Calculations on IrSeCl [P3m1, no. 156] with r2SCAN shifted to the HSE06 gap with spin–orbit coupling yield a refractive index extrapolated to infinite wavelength of 2.84, an ε∞ of 8.09, a RI at 589 nm of 3.22, a birefringence in the long-wavelength limit of 0.511, a double refraction for 589 nm light of 0.585 and a direct absorption edge (α = 1 μm⁻¹) of 2.23 eV.
With r2SCAN, we obtain for La2ZnIn3 [Pmm2] a 5d-projected local density of states at the Fermi level per eV per lanthanum atom of 1.11, a 4f-projected local density of states at the Fermi level per eV per lanthanum atom of 0.078, a 3d-projected local density of states at the Fermi level per eV per zinc atom of 0.011, a 5s-projected local density of states at the Fermi level per eV per indium atom of 0.012 and a 5p-projected local density of states at the Fermi level per eV per indium atom of 0.27.
Calculations on CuAuF5 [P-1, no. 2] with r2SCAN yield a 24 component of the elastic stiffness tensor in Voigt notation of 1.0 GPa, a 25 component of the elastic stiffness tensor in Voigt notation of 6.2 GPa, a 26 component of the elastic stiffness tensor in Voigt notation of 7.7 GPa, a 34 component of the elastic stiffness tensor in Voigt notation of 1.2 GPa, a 35 component of the elastic stiffness tensor in Voigt notation of 9.0 GPa and a 36 component of the elastic stiffness tensor in Voigt notation of 10.0 GPa.
With r2SCAN, we obtain for Y3ZnIn2 [P-3m1, no. 164] a 4d-projected local density of states at the Fermi level per eV per yttrium atom of 0.94, a 3d-projected local density of states at the Fermi level per eV per zinc atom of 0.012, a 5s-projected local density of states at the Fermi level per eV per indium atom of 0.035 and a 5p-projected local density of states at the Fermi level per eV per indium atom of 0.19.